At the r2SCAN+rVV10 level, AuThAs [Pnma, no. 62] shows a net spin moment of 0.00 μ_B/atom.